Simulation summary

1. NbTaNaKO<sub>6</sub> (space group Pmmm): MACE-MPA-0 (machine-learned potential) (remark: doubtful: the cell and its end members may not have kept one structure) mixing energy relative to K<sub>2</sub>TaNbO<sub>6</sub> and Na<sub>2</sub>TaNbO<sub>6</sub> in the P4/mmm structure 1.511 meV per atom